Calculated properties

formula; space group; functional; remark; result
C16H12K2O6; P2_1/c; r2SCAN+rVV10; -; "elastic constant (C11) 107 GPa; elastic constant (C12) 30.5 GPa; elastic constant (C13) 15.8 GPa; elastic constant (C22) 24.4 GPa; elastic constant (C23) 13.7 GPa; elastic constant (C33) 23.4 GPa"
Mg2Pd4Pt2P; I4/mmm; r²SCAN; elastically unstable; "elastic constant (C11) 163 GPa; elastic constant (C12) 165 GPa; elastic constant (C13) 128 GPa; elastic constant (C33) 222 GPa; elastic constant (C44) -13.6 GPa; elastic constant (C66) 42.9 GPa"
SrMgPd5P2; P4/mmm; r²SCAN; -; "elastic constant (C11) 182 GPa; elastic constant (C12) 76.6 GPa; elastic constant (C13) 112 GPa; elastic constant (C33) 184 GPa; elastic constant (C44) 79.9 GPa; elastic constant (C66) 45.8 GPa"
CsHg2; Imma; r²SCAN; -; "elastic constant (C44) 6.3 GPa; elastic constant (C55) 6.1 GPa; elastic constant (C66) 4.4 GPa"
CoAl2Cr3S8; R3m; r²SCAN; -; "elastic constant (C11) 167 GPa; elastic constant (C12) 61.0 GPa; elastic constant (C13) 56.6 GPa; elastic constant (C33) 180 GPa; elastic constant (C44) 36.4 GPa; elastic constant (C14) 8.1 GPa"
ordered NiGe0.125Si0.875; P-1; r²SCAN; -; "elastic constant (C24) 0.1 GPa; elastic constant (C25) 0.1 GPa; elastic constant (C26) 2.3 GPa; elastic constant (C34) 0.0 GPa; elastic constant (C35) -0.1 GPa; elastic constant (C36) 12.9 GPa"
Mg3Sn7; C2/m; r²SCAN; -; elastic constant (C46) 3.5 GPa
SrRu2Ga3; Cmcm; r²SCAN; -; "elastic constant (C11) 125 GPa; elastic constant (C12) 71.7 GPa; elastic constant (C13) 61.7 GPa; elastic constant (C22) 158 GPa; elastic constant (C23) 111 GPa; elastic constant (C33) 174 GPa"
Eu(BF4)2; C2/m; r²SCAN; -; "elastic constant (C44) 12.2 GPa; elastic constant (C55) 31.8 GPa; elastic constant (C66) 23.3 GPa; elastic constant (C15) 15.7 GPa; elastic constant (C25) -8.9 GPa; elastic constant (C35) 2.6 GPa"
NaNb3O8 (sodium triniobate); Pmmn; r²SCAN; -; "elastic constant (C11) 229 GPa; elastic constant (C12) 52.1 GPa; elastic constant (C13) 35.0 GPa; elastic constant (C22) 137 GPa; elastic constant (C23) 39.5 GPa; elastic constant (C33) 67.4 GPa"
SrCaTi2O6; Pmc2_1; r²SCAN; -; "elastic constant (C44) 59.0 GPa; elastic constant (C55) 111 GPa; elastic constant (C66) 112 GPa"
SrHf2F10; C2/c; r²SCAN; -; "elastic constant (C11) 74.0 GPa; elastic constant (C12) 24.3 GPa; elastic constant (C13) 47.7 GPa; elastic constant (C22) 63.5 GPa; elastic constant (C23) 25.9 GPa; elastic constant (C33) 66.5 GPa"
Ba2CaCuFe2F14; C2/c; r2SCAN+U; -; "elastic constant (C44) 29.3 GPa; elastic constant (C55) 25.0 GPa; elastic constant (C66) 31.3 GPa; elastic constant (C15) -3.0 GPa; elastic constant (C25) -2.7 GPa; elastic constant (C35) 0.9 GPa"
Sr4InSn3; Pmm2; r²SCAN; -; "elastic constant (C11) 70.3 GPa; elastic constant (C12) 19.9 GPa; elastic constant (C13) 18.4 GPa; elastic constant (C22) 65.1 GPa; elastic constant (C23) 16.1 GPa; elastic constant (C33) 69.4 GPa"
ordered Hf0.5Zr0.5W2; F-43m; r²SCAN; -; "elastic constant (C11) 339 GPa; elastic constant (C12) 171 GPa; elastic constant (C44) 107 GPa"
Hf2Zr3In3; Immm; r²SCAN; -; "elastic constant (C11) 138 GPa; elastic constant (C12) 99.4 GPa; elastic constant (C13) 81.6 GPa; elastic constant (C22) 160 GPa; elastic constant (C23) 59.3 GPa; elastic constant (C33) 165 GPa"
Bi3NbO7; P-1; r²SCAN; -; "elastic constant (C44) 50.5 GPa; elastic constant (C55) 65.6 GPa; elastic constant (C66) 38.8 GPa; elastic constant (C14) 5.6 GPa; elastic constant (C15) -2.6 GPa; elastic constant (C16) -12.9 GPa"
KLaSiS4; P2_1/m; r2SCAN+rVV10; -; elastic constant (C46) -2.1 GPa
CuSc5Te8; F-43m; r2SCAN+rVV10; -; "elastic constant (C11) 67.8 GPa; elastic constant (C12) 46.8 GPa; elastic constant (C44) 20.3 GPa"
Au5Al; C2/m; r²SCAN; -; "elastic constant (C11) 158 GPa; elastic constant (C12) 125 GPa; elastic constant (C13) 129 GPa; elastic constant (C22) 145 GPa; elastic constant (C23) 155 GPa; elastic constant (C33) 174 GPa"
Y3Mn2C6; P63/m; r²SCAN; -; "elastic constant (C11) 250 GPa; elastic constant (C12) 123 GPa; elastic constant (C13) 57.6 GPa; elastic constant (C33) 286 GPa; elastic constant (C44) 50.6 GPa"
Ti6AlSb; Amm2; r²SCAN; -; "elastic constant (C44) 32.4 GPa; elastic constant (C55) 58.3 GPa; elastic constant (C66) 60.0 GPa"
BaHf(AsO4)2; C2/m; r²SCAN; -; elastic constant (C46) -13.6 GPa
BaMgS2; Pmmn; r2SCAN+rVV10; -; "elastic constant (C44) 30.0 GPa; elastic constant (C55) 17.0 GPa; elastic constant (C66) 39.5 GPa"